DFT results

With ωB97M-V//r²SCAN+rVV10, we obtain for the reaction O-H* + MoO2Cl2 → O-MoO2Cl* + HCl on OH/H₂O-terminated GaN(0001), with OH on 3/4 and H₂O on 1/4 of the topmost Ga atoms (supercell area of 1.05 nm²) (remark: r2SCAN+rVV10 missed its lab check on barriers; a lower path may exist; includes a rearrangement of the surface; other bonds change too; the polar slab has an unscreened field; the slab has a lower form) an activation barrier from the adsorbed state of 1.24 eV.

Calculations on the reaction [C4H9S]* + Mo(C6H6)2 → [C4H9S]Mo(C6H6)* + C6H6 at a full inhibitor layer of butanethiol (bound by BuSH → C4H9S* + ½ H2; 6.1 per nm²) on clean (110) surface of tungsten (supercell area of 1.48 nm²) with r²SCAN+rVV10 (remark: not checked against measurements; a structure isn't fully relaxed; from a constrained structure, not a true saddle) yield a transition-state energy referenced to the reactants at infinite separation of 8.64 eV.

With r²SCAN+rVV10, we obtain for the reaction Hf(NMe2)4 → C8H23HfN4* + H* (by C-H scission; Hf(NMe2)4 = tetrakis(dimethylamido)hafnium) at a full inhibitor layer of 1,2-ethanedithiol (bound by ethanedithiol → C2H5S2* + ½ H2; 3.2 per nm²), less one molecule per cell, on clean (0001) surface of ruthenium (supercell area of 1.57 nm²) a Bader charge of the reacting Ru atom at the transition state of 0.05 e, a Bader charge of the reacting C atom at the transition state of 0.22 e and a Bader charge of the reacting H atom at the transition state of -0.03 e.

Calculations on MoCl5 adsorbed on a full inhibitor layer of butyltrihydroxysilane (bound by Si(nBu)(OH)3 + NH2* → SiC4H11O3* + NH3; 3.4 per nm²) on a-Si₃N₄ with 4.3 NH₂/nm² and 4.3 NH/nm² (supercell area of 1.16 nm²) with transition-state theory on optB88-vdW//r²SCAN+rVV10 (remark: not checked against measurements; its electronic state is in doubt; one patch of a glass that a learned potential made; the slab has a lower form; with estimated vibrations) yield a 250 °C rate constant for desorption as the intact molecule, as log10(k/s⁻¹) of 10.0, a 400 °C rate constant for desorption as the intact molecule, as log10(k/s⁻¹) of 11.5 and a 550 °C rate constant for desorption as the intact molecule, as log10(k/s⁻¹) of 12.4.